First-principles data

Crystal; Symmetry; System; Theory; Remark; CBM effective mass [m0]
ordered Cs₂Te₀.₅Se₂.₅; Cm; -; mBJ; -; 0.61
Ba₂AsH; P4/nmm; -; DFT (PBEsol); -; 0.22
ordered WS₁.₅Te₀.₅; C2/m; 2D slab, 2 ML; r²SCAN+SOC; -; 0.47
Bi3SbSe6; P21/m; -; DFT (r2SCAN); -; 0.21
Li2PdBr6; P-31m; -; r²SCAN+D3(BJ); -; 2.04
Cd₂SnS₄; I4̄; -; DFT (r2SCAN); -; 0.22
Ba3Sr3S2Te2Se2; P2/m; -; DFT (r2SCAN); -; 0.40
Mg₂CoAs₂O₈; P1̄; -; DFT (PBEsol); doubtful; 5.79
CoTeBr; R3m; -; LDA+U; -; 0.61
Nb₄CoIr₃Pb₄; P4̄3m; -; DFT (PBEsol); -; 0.25
In2Ga2B4AsP7; P1; -; DFT (r2SCAN); doubtful; 0.38
Pb₆Se₅Te; C2/m; -; DFT-LDA; doubtful; 0.12
CsRbK₂Pt₂Te₄; C2; -; hybrid DFT (HSE06); doubtful; 0.43
Cs₂Pt₃Te₄; Fmmm; -; DFT (PBEsol); -; 0.61
MgCdZnSe₃; Imm2; -; PBEsol+D3; -; 0.11
RbLiWO4; I-4; -; SG4; -; 0.66
LiCu₂AgZrSe₄; P4̄2m; -; DFT (r2SCAN); -; 0.34
ordered CdSe₀.₂₅Te₀.₇₅; Amm2; -; EV93; -; 0.11
CsKSr₂Bi₂; P4mm; -; hybrid DFT (HSE06); -; 0.18
MgV₂Cl₆; C2/m; -; DFT-LDA; "not the ground state; doubtful"; 2.03
Sb₂S₃ (antimony trisulfide); P2₁/m; -; r²SCAN+rVV10; -; 0.31
Cu₂HgGeS₃Se; Cm; -; HISS; -; 0.15
Zr₄O₄TeS₃; I4mm; -; TASK; doubtful; 0.43
Na₁₀AsPO₈Te₂; P4̄m2; -; TASK; -; 0.45